formula & system & functional & remark & result \\
\hline
bare RuAl(110) & C atom (bonded to H and 2 C, and to Ru of the surface; one of 4 alike) of intact adsorbed aniline, coverage 1.00 per nm² & r2SCAN ΔSCF on r2SCAN+rVV10 geometries & its lab check passed, but had no case like this & core-level C 1s binding energy (from the Fermi level, calibrated to one measured line) 284.24 eV \\
gaseous 1-methylcyclopentadiene (MeCpH) & C atom (bonded to 3 C), isolated molecule & RPBE ΔSCF on r2SCAN+rVV10 geometries & - & core-level C 1s binding energy (from the vacuum level, calibrated to one measured line) 289.99 eV; core-level C 1s binding-energy shift (relative to C bonded to 4 H in gaseous CH4) -0.85 eV \\
pristine p(2×2)-reconstructed Ge(100) with buckled dimers & C atom (bonded to 2 O and C) of intact adsorbed acetic acid, surface coverage 0.78 nm⁻² & r2SCAN ΔSCF on r2SCAN+rVV10 geometries & less sure, as electrons probably drifted into a level that the hole pulls down & core-level C 1s binding energy (from the vacuum level of the adsorbate-free surface, calibrated to one measured line) 293.36 eV \\
pristine Co(0001) & C atom (in C2H5S; bonded to 2 H, C and S) of reacted EtSH (split into C2H5S (on Co) and H (on Co)), surface coverage 1.19 nm⁻² & RPBE ΔSCF on r2SCAN+rVV10 geometries & its lab check passed, but had no case like this; other products may be lower & core-level C 1s binding energy (from the Fermi level, calibrated to one measured line) 284.84 eV \\
pristine Mo(110) & C atom (in C11H13Hf; bonded to 2 C and Hf, and to 2 Mo of the surface) of reacted HfCp2Me2 (split into C11H13Hf (on Mo) and CH3 (on Mo)), surface coverage 0.89 nm⁻² & r2SCAN ΔSCF on r2SCAN+rVV10 geometries & its lab check passed, but had no case like this; other products may be lower & core-level C 1s binding energy (from the Fermi level, calibrated to one measured line) 284.12 eV \\
hydroxyl-terminated α-Al2O3(0001) at a bridging OH coverage of 15.3 nm⁻² & C atom (in C6H6N; bonded to H and 2 C; one of 5 alike) of the adsorbed product of the step OH* + aniline → NHPh* + H2O, surface coverage 0.73 nm⁻² & r2SCAN ΔSCF on r2SCAN+rVV10 geometries & the product may have lower forms & core-level C 1s binding energy (from the vacuum level of the adsorbate-free surface, calibrated to one measured line) 288.36 eV \\
am-SiO2 with a surface concentration of 4.1 Si-CH3 moieties per nm² & C atom (in CO2; bonded to 2 O, and to C of the surface) of reacted CO2 (turned into C2H3O2 (with CH3 from the slab, on Si)), surface coverage 0.69 nm⁻² & PBEsol ΔSCF on r2SCAN+rVV10 geometries & its lab check passed, but had no case like this; one small patch, and a learned potential made the glass; other products may be lower & core-level C 1s binding energy (from the vacuum level of the adsorbate-free surface, calibrated to one measured line) 293.83 eV \\
Si(100)-(2×1), with one NH2 and one H on each dimer, and every NH2 on the same side of the row & C atom (bonded to H and 2 C; one of 3 alike) of intact adsorbed MgCp2, coverage 0.85 per nm² & r2SCAN ΔSCF on r2SCAN+rVV10 geometries & its lab check passed, but had no case like this; partly dissociated, with a bond stretched by over 18% & core-level C 1s binding energy (from the vacuum level of the adsorbate-free surface, calibrated to one measured line) 287.13 eV \\